At the HSEsol+SOC level, a (001) slab of CaLa2Zn (Immm) (slab thickness = 6.1 Å) shows a theoretical energy gap of 0.00 eV.

At the HSE06 level, Ta2W4CN5 (P3m1) shows an average DOS within approximately ±0.4 eV of the Fermi level of 0.282 states/eV per atom.